First-principles data

UCl4F [I4/m] was studied in r2SCAN+rVV10, where its net moment equals 0.00 μB per atom.
PtFe$_2$CrN [P4/mmm] was studied in r²SCAN, where its interband ε2 (3 eV) equals 13 and its interband ε2 (5 eV) equals 9.2.
Within r²SCAN, HfZr2Rh2PdAl3 [Amm2] is found to have a nearest neighbours (Pd–Al) of 2.54 Å, a nearest neighbours (Rh–Al) of 2.69 Å, a nearest neighbours (Hf–Rh) of 2.76 Å and a nearest neighbours (Zr–Rh) of 2.79 Å.
Au$_2$Rb$_4$ICl [P2/m] was studied in r2SCAN+rVV10 shifted to the HSE06 gap, where its refractive index at long wavelengths equals 1.88, its electronic permittivity equals 3.55, its refractive index at 589 nm equals 1.99, its birefringence at long wavelengths equals 0.021, its birefringence at 589 nm equals 0.044 and its Abbe number equals 11.
Within r²SCAN, OsAcRb$_2$O$_6$ [Fm$\bar{3}$m] is found to have a nearest neighbours (Os–O) of 1.88 Å, a nearest neighbours (Ac–O) of 2.47 Å and a nearest neighbours (Rb–O) of 3.09 Å.
ScIn3S6 [R3] was studied in r²SCAN, where its mean electron mass equals 0.46 electron masses.
Within r2SCAN+rVV10, CaLiRb$_2$Br$_5$ [Cmc2$_1$] is found to have a field gradient Vzz (Li) of 0.12 ×10²¹ V/m², a field gradient's asymmetry (Li) of 0.47, a quadrupole coupling size (Li) of 0.116 MHz, a highest NQR line (Li) of 0.060 MHz, a field gradient Vzz (Ca) of -1.51 ×10²¹ V/m² and a field gradient's asymmetry (Ca) of 0.91.
Ga$_2$AuNi$_2$ [P4/mbm] was studied in r²SCAN, where its electrons per atom (filled shells, Ni 3d) equals 8.9, its band centre from the Fermi level (filled shells, Ni 3d) equals -1.87 eV, its electrons per atom (filled shells, Au 5d) equals 9.6, its band centre from the Fermi level (filled shells, Au 5d) equals -5.04 eV, its electrons per atom (filled shells, Ga 4s) equals 1.2 and its band centre from the Fermi level (filled shells, Ga 4s) equals -7.52 eV.
FeLi$_2$Cs$_2$O$_4$ [P$\bar{1}$] was studied in r2SCAN+U, where its electron mass (at 5° from a) equals 13 m_e and its electron mass (at 9° from [01−1]) equals 27 m_e.
Within r²SCAN, VAsO$_4$ [P2$_1$/c] is found to have a volume of 11.6 Å³ per atom.
Within r2SCAN+rVV10, La4IrSe2S [P2/m] is found to have a field gradient Vzz (S) of 0.94 ×10²¹ V/m², a field gradient's asymmetry (S) of 0.34, a quadrupole coupling size (S) of 1.58 MHz and a highest NQR line (S) of 0.803 MHz.
Within r²SCAN, Cs2PtH4F10 [P21/c] is found to have an energy of formation of -2.06 eV per atom.
Within r²SCAN, SnTaLa [P4/nmm] is found to have a states at the Fermi level per eV per atom of its element (La 5d) of 0.42, a states at the Fermi level per eV per atom of its element (La 4f) of 0.038, a states at the Fermi level per eV per atom of its element (Ta 5d) of 0.56, a states at the Fermi level per eV per atom of its element (Sn 5s) of 0.004 and a states at the Fermi level per eV per atom of its element (Sn 5p) of 0.084.
AlFeNi$_2$ [I4/mmm] was studied in r²SCAN, where its colour CIELAB (L*) equals 78, its colour CIELAB (a*) equals -3, its colour CIELAB (b*) equals -6 and its colour CIELAB (C*) equals 6.
Within HSE06, Sb2TeSe2 [R3m] is found to have a calculated band gap of 0.64 eV.
CoMg$_2$N$_2$ [C2/m] was studied in r²SCAN, where its electrons per atom (filled shells, Co 3d) equals 7.4, its band centre from the valence band top (filled shells, Co 3d) equals -2.48 eV, its electrons per atom (filled shells, N 2p) equals 4.8 and its band centre from the valence band top (filled shells, N 2p) equals -3.37 eV.